Cu2NiAl (space group Fm-3m), at 6 GPa
functional: SevenNet-l3i5 (machine-learned potential)
cell volume per atom: 11.6 Å3/atom